## Zn8Se7S (F-43m)
HSE06 hybrid DFT results
theoretical E_g^SOC: 2.34 eV

## Pb₂ThHfS₆ (No. 14)
r²SCANh results
theoretical minimum direct band gap: 2.51 eV
density: 6.68 g/cm³
energy above the convex hull of competing phases: 73 meV per atom

## AgAu₂Sc₃O₆ (No. 63)
HSE06 hybrid DFT results
atomic volume: 13.8 Å³/atom

## Cu₃P (No. 194)
r²SCAN+rVV10 results
density: 7.84 g/cm³
energy above the convex hull of competing phases: 108 meV per atom
cohesive energy: 3.97 eV per atom
total density of states (TDOS) at E_F: 0.21 per eV per atom
experiment: Cu3P (Cu3As type): density 7.15 g/cm³ (298 K)

## LiAgAl₂S₄ (No. 82)
HSE06 hybrid DFT results
theoretical band gap: 3.91 eV

## Ni3Ru2Al6 (Immm), (100) surface, no spin
DFT-LDA results
surface energy γ: 2.12 J/m^2

## DyNiTl (P-62m)
r2SCAN meta-GGA results
remark: 4f moments left out
net magnetic moment μ: 0.00 Bohr magnetons per atom

## Ta4SbAs3 (Pmm2)
r²SCAN+rVV10 results
atomic volume: 18.1 Å³/atom

## TiPd₄In₃ (No. 59)
r2SCAN meta-GGA results
density: 10.02 g/cm³
energy above the convex hull of competing phases: 11 meV per atom
cohesive energy: 4.12 eV per atom
total density of states (TDOS) at E_F: 0.48 per eV per atom

## Ti₂Ta₄C₅ (No. 12)
r2SCAN meta-GGA results
shear modulus: 182 GPa
Young's modulus E: 442 GPa

## CuHfNSe (No. 166)
HSE06 hybrid DFT results
theoretical minimum direct band gap: 2.05 eV
density: 9.15 g/cm³

## Dy₃ScS₆ (No. 206)
r2SCAN meta-GGA results
bulk modulus B: 71 GPa

## Zn3Al6SiP4Se8 (I-42m)
the study of doping limits (r²SCAN, against HSE06's band edges) results
n-type Fermi-level limit below E_C: 0.67 eV
p-type dopability limit above the valence band edge: 0.98 eV
lower of the two doping limits, each measured into the gap from its band edge: 0.67 eV

## (30-1)-oriented Pt₂Cu surface (No. 12)
r²SCAN+rVV10 results
WF: 5.50 eV

## (103)-oriented Gd₂CuO₄ surface (No. 139)
r²SCAN+U+rVV10 results
surface energy γ: 1.34 J/m^2

## AcTaO₄ (No. 62)
HSE06 hybrid DFT results
theoretical minimum direct band gap: 4.89 eV

## TiGeO₄ (No. 31)
r2SCAN meta-GGA results
theoretical band gap: 2.10 eV

## Zr₂RuPd₂Pb₂ (No. 139)
r2SCAN meta-GGA results
formation energy: -0.50 eV per atom

## CsRbCd2BrCl5 (Pmc21)
r²SCAN+rVV10 results
formation energy: -1.76 eV per atom

## BiBO₃ (No. 14)
r2SCAN meta-GGA results
shear modulus: 28 GPa
Young's modulus E: 73 GPa

## Ag2CdGeSe4 (Pmn21)
r²SCAN+rVV10 results
formation energy: -0.35 eV per atom

## RuPt₈ (No. 139)
r2SCAN meta-GGA results
bulk modulus B: 258 GPa

## Na₂₃Sb₇S₃₁ (No. 5)
r2SCAN meta-GGA results
atomic volume: 24.2 Å³/atom

## Rb₂HgH₄ (No. 63)
r²SCANh results
theoretical band gap: 4.17 eV